Calculated properties

bare Ir(111), Si atom (in C4H13NSi2; bonded to N and 2 C, and to Ir of the surface; one of 2 alike) of reacted SiMe3(NHSiMe3) (split into C4H13NSi2 (on Ir) and 2 × CH3 (on Ir)), coverage 0.98 per nm² | r2SCAN ΔSCF on r2SCAN+rVV10 geometries (remark: its lab check passed, but had no case like this; other products may be lower) | Si 2p3/2 core-electron binding energy (CEBE) from E_F on a scale anchored to one measured line: 100.28 eV
Si(100)-(2×1), with one Cl on each dimer atom, surface Si atom (bonded to 3 Si, and to Si of the adsorbate; 1.8 Å below the adsorbate-free surface's top heavy atom) beside reacted Si2H6 (split into ClH3Si (with Cl from the slab, with no bond to the surface) and SiH3 (on Si)), coverage 0.85 per nm² | r2SCAN ΔSCF on r2SCAN+rVV10 geometries (remark: its lab check passed, but had no case like this; other products may be lower) | Si 2p3/2 binding energy (referenced to the vacuum level of the adsorbate-free surface, calibrated to one measured line): 104.91 eV | XPS chemical shift of Si 2p3/2 from the substrate component: -0.01 eV | initial-state contribution to the Si 2p3/2 core-level shift relative to the substrate peak: -0.12 eV | final-state component of the Si 2p3/2 CLS (referenced to the substrate line): 0.11 eV
bare (010) surface of NiSi (space group Pnma, b < a and b < c), Si atom (bonded to 2 H and I, and to Si of the surface) of intact adsorbed SiH2I2, areal coverage of 0.89 per square nanometer | r2SCAN ΔSCF on r2SCAN+rVV10 geometries (remark: its lab check passed, but had no case like this; the thin slab distorts; the surface is metastable, as it has a lower form; partly dissociated, with a bond stretched by over 18%; at best metastable, as a reacted form is lower) | Si 2p3/2 core-electron binding energy (CEBE) from E_F on a scale anchored to one measured line: 100.43 eV | XPS chemical shift of Si 2p3/2 from the substrate component: 0.86 eV | initial-state contribution to the Si 2p3/2 core-level shift relative to the substrate peak: 0.32 eV | final-state component of the Si 2p3/2 CLS (referenced to the substrate line): 0.54 eV
Si₀.₅Ge₀.₅(100)(2×1) surface with one hydrogen atom bonded to each end of every dimer, surface Si atom (bonded to H, Si and Ge, and to C of the adsorbate; level with the adsorbate-free surface's top heavy atom) beside reacted GaMe3 (split into C2H6Ga (on Ge) and CH3 (on Si)), areal coverage of 0.82 per square nanometer | HSE06 ΔSCF on r2SCAN+rVV10 geometries (remark: its lab check passed, but had no case like this; one random arrangement of the alloy; other products may be lower) | Si 2p3/2 binding energy (referenced to the vacuum level of the adsorbate-free surface, calibrated to one measured line): 104.45 eV | XPS chemical shift of Si 2p3/2 from the substrate component: 0.45 eV